Simulation summary

W on In's site with added H near the interface of amorphous HfO2 on amorphous In3GaZn2O8, 1.3 Å into the amorphous In3GaZn2O8 from interface 1 | HSE06 (remark: one site in one model; includes a wider rearrangement of the stack; its depth differs with its charge; not checked against measurements) | hydrogen binding energy with respect to interstitial H 6.3 Å into amorphous In₃GaZn₂O₈ (positive = bound), Fermi level at the valence-band maximum of amorphous In₃GaZn₂O₈: -0.07 eV | H binding energy relative to interstitial H 6.3 Å into a-In₃GaZn₂O₈, positive if bound, E_F at midgap of a-In₃GaZn₂O₈: -0.07 eV | energy to release H to an interstitial site 6.3 Å into amorphous In₃GaZn₂O₈, Fermi level at the CBM of amorphous In₃GaZn₂O₈: -0.07 eV